Simulation summary

Within rVV10, AgCs2F4 (Cmce) is found to have a local spin moment on Ag of 0.43 Bohr magnetons.